DFT results

At the r2SCAN+rVV10 level, a F4 Li1 O2 Re1(001) slab (P-421m) shows an ionization energy of 9.44 eV.